Calculated properties

Calculations on RePt9 intermetallic [No. 187] with WC yield an average DOS within approximately ±0.2 eV of the Fermi level of 1.471 states/eV per atom.
With PET-MAD-S 1.6 (machine-learned potential), we obtain for yttrium nitride (YN) [No. 225] (on the lattice of ScN) a compression modulus of 408 GPa.
With PBEsol, we obtain for Li4GeSiP4 [Amm2] (on the lattice of Li4PbSiP4) an average DOS within approximately ±0.2 eV of the Fermi level of 0.217 states/eV per atom.
Calculations on Pd2GeSi [No. 4] with PET-OMat-S (machine-learned potential) yield a volume per atom of 16 Å^3/atom.
Calculations on indium aluminum phosphide (InAlP2) [No. 115] (-1% biaxial strain in the (001) plane) with GFN1-xTB (tight binding) yield a total energy per atom referenced to zero strain of 1.198 meV/atom and a mean in-plane stress σ∥ (positive = tensile) of -0.819 GPa.
With PBE, we obtain for Sn4GePb3 [No. 6] an average DOS within approximately ±0.2 eV of the Fermi level of 0.214 states/eV per atom.
Calculations on MoWP2Br2 [P-6m2] with PBE+D3(BJ) yield an average DOS within approximately ±0.2 eV of the Fermi level of 0.918 states/eV per atom.
With PBEsol, we obtain for cesium sodium aluminum chloride (Cs2NaAlCl6) [No. 225] (remark: without LO-TO splitting) a highest phonon wavenumber at q = 0 (without LO–TO splitting) of 337 cm-1.
Calculations on L12 MgAg3 (+0.5% biaxial strain in the (001) plane) with optB88-vdW (remark: without LO-TO splitting) yield a highest phonon wavenumber at q = 0 (without LO–TO splitting) of 216 cm-1.
Calculations on ScN [P63/mmc] (-1.5% biaxial strain in the (0001) plane) with PBE yield a hole effective mass (harmonic mean over directions) of 0.334 m_0, a total energy per atom referenced to zero strain of 6.879 meV/atom and a mean in-plane stress σ∥ (positive = tensile) of -5.416 GPa.
With r²SCAN+rVV10, we obtain for Hg3SO6 [No. 152] (+2.4% biaxial strain in the (0001) plane, other dimensions held) a calculated lowest direct band-gap energy E_dir of 0.891 eV.
With PBE, we obtain for strontium titanium ruthenium oxide (Sr2TiRuO6) [No. 123] (+3% uniaxial strain along [100]) an average DOS within approximately ±0.2 eV of the Fermi level of 0.369 states/eV per atom, a total energy per atom referenced to zero strain of 7.355 meV/atom and a uniaxial stress (tension positive) of 6.639 GPa.